We ran optB88-vdW on La2FeAlO6 (C2/m) (+3% biaxial strain in the (001) plane, other dimensions held) and found that its largest on-site spin moment is 3.931 Bohr magnetons. When Hf2TiW3C2 (P3m1, no. 156) is calculated with BLYP, the average DOS within approximately ±0.2 eV of the Fermi level is 0.957 states/eV per atom. We ran PBEsol+D3(BJ) on Sr2SeI2 (R-3m) (on the lattice of Sr2TeI2) and found that its modulus of rigidity (Hill average) is 8.63 GPa, its E_VRH is 20.82 GPa, its single-crystal elastic constant C11 is 33.98 GPa, its single-crystal elastic constant C12 is 5.73 GPa and its single-crystal elastic constant C13 is 5.06 GPa. When KIrS2 (P-3m1, no. 164) is calculated with RPA@r2SCAN, the ΔH_f is -0.89 eV per atom. When ScInAlN3 (P3m1, no. 156) (under uniaxial strain of +2.4% in the [0001] direction) is calculated with PBEsol, the V/N is 13.5 Å3/atom. When VW4S6Se4 (P3m1, no. 156) is calculated with rVV10, the V/N is 19.6 Å3/atom. When BiSb5Se6Te3 (P3m1, no. 156) is calculated with optB88-vdW (remark: doubtful), the hole effective mass m_h* harmonically averaged over directions is 0.506 m₀. When TiWMn4 (P-3m1, no. 164) is calculated with MACE-MPA-0 (machine-learned potential), the softest optical mode frequency at q = 0 (negative if unstable) is 64.28 cm⁻¹.